Computed values

With PBE+D3(BJ), we obtain for a nanosheet of SnCuO$_2$ (uniaxial strain of +2.4% in the sheet plane, transverse to the shortest primitive vector, no Poisson relaxation) a uniaxial stress, positive in tension of 1.562 N/m. Calculations on a sheet of HfZrSn2Se8 (-1.2% uniaxial strain along a shortest lattice vector) with LDA yield a uniaxial stress, positive in tension of -0.051 N/m. Calculations on a sheet of SnO (+2% uniaxial strain in its plane, at right angles to a shortest lattice vector) with PET-OMat-S (machine-learned potential) yield a uniaxial stress, positive in tension of -0.458 N/m.